DFT results

Within BEEF-vdW, HfAgZn(10-10) in No. 189 (t_film = 6.7 Å) is found to have a density of states within about 0.2 eV of the Fermi level of 0.815 states/eV per atom.
Pb₄SnS₂Se₃(010) in No. 8 (t_film = 8.5 Å) was studied in PBEsol, where its calculated band gap equals 0.91 eV.
Cu2SnSiF12 in P-1 was studied in HSE06, where its energy of formation equals -2.52 eV/atom.
Within vdW-DF3-opt2, the (10-11) surface of Nb2O3 in R-3 (12.5 Å film) is found to have an ionization energy of 4.77 eV.
ZrNbO₄(110) in No. 109 (t_film = 7.2 Å) was studied in LDA, where its density of states within about 0.2 eV of the Fermi level equals 0.319 states/eV per atom.
CdCo₂F₆(10-10) in No. 162 (t_film = 17.9 Å) was studied in MACE-MPA-0 (machine-learned potential), where its surface energy equals 0.62 J/m2.
Within MACE-MPA-0 (machine-learned potential), Na₄CuAgCl₆ in No. 65 is found to have an elastic Debye temperature of 232.8 K.
Within r2SCAN0, a neutral vacant zinc site in Sr₂ZnO₃ in No. 71 (simulation box of 30 atoms) (remark: doubtful) is found to have a calculated widest gap near the Fermi level of 1.999 eV.
Within HSE06, MgHgZn₂Se₃S in No. 8 is found to have a shear modulus (Hill average) of 21.80 GPa, a Young's modulus (Hill average) of 58.00 GPa, an energy of mixing from MgHgZn2Se4 and MgHgZn2S4 in the Cm structure of -8.499 meV/atom, a Poisson's ratio (Hill average) of 0.330, a longitudinal speed of sound in a polycrystal of 4.038 km/s and a transverse speed of sound in a polycrystal of 2.033 km/s.
Within r2SCAN+rVV10, La2FeSnO6 in R-3 (remark: not the ground state) is found to have a largest spin moment on one atom of 3.550 μB.
Zr₂MnCu(110) in No. 123 (t_film = 4.5 Å) was studied in PBEsol+SOC (remark: doubtful: it includes the strain energy of another functional's geometry), where its surface energy equals 1.83 J/m2.
A (001) slab of CrPd₄ (thickness ≈ 8 Å, Ta substituted for the outermost Cr) was studied in TM, where its work function equals 4.83 eV.
Within PBEsol, the (110) surface of Y4AgIn in P4/mmm (5.0 Å film) is found to have a surface energy of 1.02 J/m2.
Gold on the platinum site in Hf₆PtSn in No. 200 (site fraction 1/4) was studied in PBEsol, where its density of states within about 0.4 eV of the Fermi level equals 0.900 states/eV per atom.
Within rSCAN, Na₃BrI₂(100) in No. 71 (t_film = 11.0 Å) is found to have an electron affinity of 2.10 eV.
The (110) surface of Sc3Ru2Ni in P4/mmm (4.5 Å film) was studied in PBEsol, where its surface energy equals 1.90 J/m2.